PBEsol run on Mo2Nb2TaSi10 (Fmmm), point defect V_Nb^{0}, vs. pure elements, 45 atoms/cell finished: E_form = 4.43 eV
r²SCAN run on Ge5S2Se2Te (Cm), (010) surface, 7.8 Å slab finished: E_vac − E_VBM = 4.99 eV
r2SCAN+D3(BJ) run on W3TaS2Se6 (P-6m2), point defect Sb_Se (site 2 of 3), 16.7% Sb substitution finished: near-Fermi-level density of states (DOS, window half-width ≈ 0.4 eV) = 0.352 states/eV per atom
PBEsol run on Zn2Ru2LaC (P4/mmm), point defect N_C, 1 out of 4 finished: near-Fermi-level density of states (DOS, window half-width ≈ 0.4 eV) = 0.473 states/eV per atom